crystal; space group; system; method; remark; result
tetragonal BaTiO3; P4mm; ruthenium at the titanium position (Ru_Ti); r²SCAN; the perfect host is probably unstable at 0 K; ruthenium Bader net charge at a total defect charge of -2 1.35 e
monoclinic As2Te3; -; ruthenium interstitial defect (Ru_i); r2SCAN+rVV10; this charge state isn't settled; ruthenium Bader net charge at a total defect charge of -2 -0.09 e
B-Nb2O5; -; ruthenium at the niobium position (Ru_Nb); r²SCAN; -; ruthenium Bader net charge at a total defect charge of -3 1.57 e
Si; -; ruthenium interstitial defect (Ru_i); r²SCAN; may be far off, from a poor partition; "ruthenium Bader net charge at a total defect charge of +1 -0.39 e; ruthenium Bader net charge at a total defect charge of 0 -0.42 e; ruthenium Bader net charge at a total defect charge of -1 -0.52 e"
alpha-GeTe; -; ruthenium interstitial defect (Ru_i); r2SCAN+rVV10; this charge state isn't settled; "ruthenium Bader net charge at a total defect charge of +2 -0.12 e; ruthenium Bader net charge at a total defect charge of 0 -0.26 e"
rutile (TiO2); -; ruthenium interstitial defect (Ru_i); r²SCAN; -; "ruthenium Bader net charge at a total defect charge of +6 2.23 e; ruthenium Bader net charge at a total defect charge of +5 2.06 e; ruthenium Bader net charge at a total defect charge of +4 1.78 e; ruthenium Bader net charge at a total defect charge of +3 1.50 e; ruthenium Bader net charge at a total defect charge of +2 1.21 e"
Ru(0001) with an adatom; -; added Ru atom (originally bonded to 3 Ru) carrying 2 Cl, 1.57 nm² cell; r2SCAN+rVV10; its electronic state is in doubt; "Bader charge q of the ruthenium atom 0.39 e; total Bader charge of the ligands -0.98 e; Δz of the Ru atom (positive outward) 0.05 angstrom; bond length from the Ru atom to its nearest bonded surface atom 2.35 angstrom; number of unbroken bonds between the Ru atom and the surface 4"
zincblende Ge0.5Si0.5; -; ruthenium at the silicon position (Ru_Si); r²SCAN; -; "ruthenium Bader net charge at a total defect charge of 0 -0.31 e; ruthenium Bader net charge at a total defect charge of -1 -0.36 e"
GaAl7N8; Cm; interstitial Ru, an ordered alloy; r²SCAN; -; "ruthenium Bader net charge at a total defect charge of +3 0.71 e; ruthenium Bader net charge at a total defect charge of +2 0.33 e; ruthenium Bader net charge at a total defect charge of +1 -0.13 e; ruthenium Bader net charge at a total defect charge of -1 -0.75 e; ruthenium Bader net charge at a total defect charge of -2 -1.11 e"
ferroelectric LiNbO3; R3c; Ru on Li's site; r²SCAN; -; "ruthenium Bader net charge at a total defect charge of +7 2.49 e; ruthenium Bader net charge at a total defect charge of +6 2.39 e; ruthenium Bader net charge at a total defect charge of +5 2.27 e; ruthenium Bader net charge at a total defect charge of +4 2.16 e; ruthenium Bader net charge at a total defect charge of +3 1.90 e; ruthenium Bader net charge at a total defect charge of +2 1.58 e"
anosovite-type Ta3N5; -; ruthenium at the tantalum position (Ru_Ta), occupying 8f with 6 N neighbours at an average 2.09 Å; r²SCAN; this charge state isn't settled; ruthenium Bader net charge at a total defect charge of +1 1.76 e
4H-SiC; -; ruthenium interstitial defect (Ru_i); r²SCAN; -; "ruthenium Bader net charge at a total defect charge of +2 -0.04 e; ruthenium Bader net charge at a total defect charge of +1 -0.16 e; ruthenium Bader net charge at a total defect charge of 0 -0.91 e; ruthenium Bader net charge at a total defect charge of -1 -1.07 e; ruthenium Bader net charge at a total defect charge of -2 -1.32 e"
YAl3N4; Cm; interstitial Ru, an ordered alloy; r²SCAN; "the guest may have taken a host atom's site; this charge state isn't settled"; ruthenium Bader net charge at a total defect charge of +2 0.68 e
ScAl7N8; Cm; Ru on Al's site, an ordered alloy, on the 2a site with 4 N neighbours at a mean 1.91 Å; r²SCAN; -; "ruthenium Bader net charge at a total defect charge of +3 1.64 e; ruthenium Bader net charge at a total defect charge of +2 1.48 e; ruthenium Bader net charge at a total defect charge of +1 1.27 e; ruthenium Bader net charge at a total defect charge of 0 1.03 e; ruthenium Bader net charge at a total defect charge of -2 0.35 e; ruthenium Bader net charge at a total defect charge of -3 -0.15 e"
hexagonal La2O3; P-3m1; interstitial Ru; r²SCAN; -; "ruthenium Bader net charge at a total defect charge of +6 2.03 e; ruthenium Bader net charge at a total defect charge of +5 2.02 e; ruthenium Bader net charge at a total defect charge of +3 1.34 e; ruthenium Bader net charge at a total defect charge of +2 0.99 e; ruthenium Bader net charge at a total defect charge of +1 0.64 e; ruthenium Bader net charge at a total defect charge of 0 0.33 e"
wurtzite GaN; P63mc; Ru on Ga's site; r²SCAN; -; "ruthenium Bader net charge at a total defect charge of +3 1.62 e; ruthenium Bader net charge at a total defect charge of +2 1.47 e; ruthenium Bader net charge at a total defect charge of +1 1.28 e"
rhombohedral YOF; -; ruthenium at the yttrium position (Ru_Y); r²SCAN; -; ruthenium Bader net charge at a total defect charge of -3 0.20 e
LiNbO3-type LiTaO3; -; ruthenium at the tantalum position (Ru_Ta); r²SCAN; -; "ruthenium Bader net charge at a total defect charge of +3 2.52 e; ruthenium Bader net charge at a total defect charge of +2 2.42 e; ruthenium Bader net charge at a total defect charge of +1 2.31 e; ruthenium Bader net charge at a total defect charge of 0 2.19 e; ruthenium Bader net charge at a total defect charge of -1 1.95 e; ruthenium Bader net charge at a total defect charge of -2 1.65 e"
CaF2; Fm-3m; interstitial Ru; r²SCAN; -; "ruthenium Bader net charge at a total defect charge of -3 -1.53 e; ruthenium Bader net charge at a total defect charge of -4 -2.11 e"
α-quartz GeO2; P3_121; ruthenium interstitial defect (Ru_i); r²SCAN; -; "ruthenium Bader net charge at a total defect charge of +5 2.14 e; ruthenium Bader net charge at a total defect charge of +2 1.16 e; ruthenium Bader net charge at a total defect charge of +1 0.90 e; ruthenium Bader net charge at a total defect charge of 0 0.58 e"